Within PBEsol, Ru<sub>2</sub>Co<sub>3</sub>Si<sub>10</sub> [R-3m, rhombohedral] (2.5 GPa) is found to have a cell volume per atom of 13.2 Å³/atom.
Within PET-OMAD-S (machine-learned potential), Na<sub>2</sub>BeGeP<sub>2</sub> [P3m1, trigonal] is found to have a cell volume per atom of 19.4 Å³/atom.